Sn<sub>5</sub>Ge<sub>7</sub> (P3), Al<sub>Sn</sub> defect (next to 1 Ge and 3 Sn), 1 in 15 / HSE12 / density of electronic states g(E) within roughly 0.4 eV on either side of the Fermi level 0.111 states/eV per atom